1. CdO10Pb6Te(001) surface in C222_1, no. 20, terminated by half a plane of O over O and PbTe, from the bulk band edges: r²SCAN electron affinity 3.87 eV
2. CaRhSr3 in C222_1, no. 20: r2SCAN+rVV10 exfoliation energy 48.1 meV/Å², exfoliation energy 273 meV/atom, layer states at Fermi level 0.72 per eV per atom, layer work function 2.62 eV, layer thickness between outermost nuclei 4.72 Å